DFT results

Q: What does HSE06 give for NaAgF4 (I4/mcm)?
A: The ε<sub>∞</sub> is 2.40, the lowest optical phonon frequency at Γ is 53 cm⁻¹ and the ω<sub>max</sub>(Γ) with LO–TO splitting is 642 cm⁻¹.

Q: What does r2SCAN give for NaYCu2As2 (P-3m1)?
A: The magnetization M is 0.0 Bohr magnetons per atom.

Q: What does GW (G₀W₀@r²SCAN) give for BaZnO<sub>2</sub> (barium zinc oxide) (P3<sub>1</sub>21)?
A: The calculated E<sub>g</sub> is 4.4 eV.

Q: What does r2SCAN give for the calcium niobium boride CaNbB<sub>4</sub> (P6/mmm)?
A: The density is 4.67 g/cm3, the formation energy ΔE<sub>cp</sub> relative to the most competing phases is 1 meV atom⁻¹, the cohesive energy is 6.14 eV/atom and the density of states at the Fermi energy is 0.35 per eV per atom.

Q: What does r2SCAN give for intermetallic CsAg<sub>2</sub>Bi (R-3m)?
A: The volume is 36 Å3/atom.

Q: What does r²SCAN+rVV10 give for the sodium calcium tantalum oxide NaCaTa<sub>2</sub>O<sub>6</sub> (Amm2)?
A: The volume is 12 Å3/atom.

Q: What does r²SCAN+rVV10 give for SnTe2 (I4/mcm)?
A: The density is 6.58 g/cm3, the formation energy ΔE<sub>cp</sub> relative to the most competing phases is 90 meV atom⁻¹, the cohesive energy is 2.93 eV/atom and the density of states at the Fermi energy is 0.07 per eV per atom.

Task: estimate the r²SCAN+rVV10 result for the strontium tantalum chloride SrTa<sub>2</sub>Cl<sub>12</sub> (I-42d) (non-spin-polarized).
Answer: calculated E<sub>g</sub> 3.1 eV

Task: estimate the HSE06 result for LiBe<sub>2</sub>H<sub>3</sub>I<sub>2</sub> (P321).
Answer: calculated E<sub>g</sub> 4.7 eV

Task: estimate the r2SCAN result for the barium mercury phosphide Ba<sub>2</sub>HgP<sub>2</sub> (P4/mbm).
Answer: formation enthalpy -1.0 eV/atom

Q: What does r2SCAN give for La8Pt3Au3 (R32)?
A: The volume is 29 Å3/atom.

Q: What does r2SCAN give for intermetallic Na<sub>2</sub>BaPt (Cmcm)?
A: The volume is 34 Å3/atom.